| formula | symmetry | case | functional | remark | ionization energy [eV] |
|---|---|---|---|---|---|
| Ra2LaOsO6 (radium lanthanum osmium oxide) | #225 | (110) face, 12.2 Å thick layer | r²SCAN | not the ground state | 3.00 |
| Na2ScO6I (11-20) | #148 | 5.5 Å thick layer | r²SCAN | - | 5.83 |
| CsTlCu2Cl4 (cesium thallium copper chloride) | #23 | (100) face, 18.4 Å thick layer | LDA | - | 5.45 |
| PdNiF2 (palladium nickel fluoride) | #166 | (11-20) face, 4.3 Å thick layer | HSE06 | - | 3.84 |
| In2Ga2AsSb3 (11-20) | #156 | 11.0 Å thick layer | HSE06 | - | 4.99 |
| copper germanium sulfide (010) | #43 | 16.7 Å thick layer | HSE06 | - | 5.76 |
| KGaH2 | Cmcm | (001) surface, 18.0 Å film | GGA-PBEsol | - | 2.76 |
| MnSn2O2Cl2 | #12 | 2D sheet, layer count 1 | rVV10 | not the ground state | 4.80 |
| CsTiO6I (11-20) | #149 | 5.2 Å thick layer | HISS+SOC | - | 8.66 |
| Hf2Zr2SnS10 (hafnium zirconium tin sulfide) | #12 | 2D sheet, 2-layer stack | HSE06+D3(BJ) | - | 7.15 |
| Rb2Ni3S4 (rubidium nickel sulfide) | #69 | (110) face, 5.0 Å thick layer | HISS | - | 3.36 |
| In2AlAs3 | Imm2 | (010) surface, 18.9 Å film | GGA-PBEsol | - | 4.97 |
| GaAl2As3 (gallium aluminum arsenide) | #31 | (100) face, 6.0 Å thick layer | GGA-PBEsol | - | 5.27 |
| InAl4AsSb4 | R3m | (11-20) surface, 4.3 Å film | GGA-PBEsol | - | 5.19 |
| Li4UO5 (lithium uranium oxide) | #87 | (110) face, 14.2 Å thick layer | HSE06 | - | 6.44 |
| BaCdS2 (barium cadmium sulfide) | #62 | (001) face, 6.9 Å thick layer | GGA-PBEsol | - | 6.01 |